Simulation summary

Q: What does MACE-MPA-0 (machine-learned potential) give for Ni3Mg2P (space group #166)?
A: The volume is 12.9 Å³/atom.